DFT results

Calculations on an O atom (bonded to Mo; accepting an H bond from O) of intact adsorbed MoO2Cl2 on a-InGaZnO<sub>4</sub> (6.9 OH/nm²) (at a coverage of 0.86/nm²) with PBEsol ΔSCF on r2SCAN+rVV10 geometries (remark: its lab check passed, but had no case like this; one small patch, and a learned potential made the glass; the surface is metastable, as it has a lower form; partly dissociated, with a bond stretched by over 18%; at best metastable, as a reacted form is lower; a bond of the surface opens) yield a core-level O 1s binding energy (from the vacuum level of the adsorbate-free surface, calibrated to one measured line) of 535.64 eV and a core-level O 1s binding-energy shift (relative to the substrate's own line) of 1.00 eV.